Computed values

NiS₂H₂ (R-3, No. 148); HSE06; calculated minimum direct band gap: 2.64 eV
Cr₂MgSe₄ (Fd-3m, No. 227); r2SCAN; calculated minimum direct band gap: 1.43 eV